First-principles data

Task: estimate the SevenNet-l3i5+D3(BJ) (machine-learned potential) result for a sheet of SnPtS4 (+1.2% biaxial strain in its plane).
Answer: elastic strain energy 2.726 meV per atom and mean in-plane 2D stress (positive = tensile) 0.968 N/m

Task: estimate the PBEsol+U result for O9Pb3Ti2Zr [P4mm].
Answer: reciprocal of the direction-averaged inverse hole effective mass 0.599 m_e

Q: What does PBE give for AuLuSn [F-43m] (remark: without LO-TO splitting)?
A: The top zone-centre optical mode is 135 cm⁻¹.

Q: What does GFN1-xTB (tight binding) give for In6N5P [Cm] (remark: without LO-TO splitting)?
A: The top zone-centre optical mode is 431 cm⁻¹.

Q: What does PBEsol give for W2MoO9 [Cmmm] (+2% uniaxial strain along [010])?
A: The elastic strain energy is 6.185 meV per atom and the σ (uniaxial, tension positive) is 6.864 GPa.

Task: estimate the r²SCAN result for LiS2Sc [R-3m] (-3% (0001) biaxial strain, out-of-plane dimension fixed) (remark: without LO-TO splitting).
Answer: top zone-centre optical mode 395 cm⁻¹

Q: What does GFN1-xTB (tight binding) give for ordered Ge0.1Si0.9 [R3m] (uniaxially strained by +2% along [1-100])?
A: The electron effective mass m* is 0.34 m_e.

Task: estimate the r2SCAN+rVV10 result for CdPbS2 [Cm].
Answer: calculated energy band gap 0.00 eV